ordered Ge0.5Si1.5C3 [Cm, No. 8] by DFT-r2SCAN => formation energy 0.53 eV atom⁻¹
GePb4C [Cm] by DFT-r2SCAN => D(E) averaged from about 0.2 eV below to about 0.2 eV above EF 0.281 states/eV per atom
AlAs6Ga3In2 [P3m1, No. 156] by DFT (LDA) (remark: doubtful: it includes the strain energy of another functional's geometry) => formation energy -0.26 eV atom⁻¹
CaS2Sn2SrTe2 [P2/m, No. 10] by r2SCAN+SOC (remark: doubtful: the cell and its end members may not have kept one structure) => ΔH_mix relative to SrCaSn2Te4 (P2/m) and SrCaSn2S4 (P2/m) 115.3 meV per atom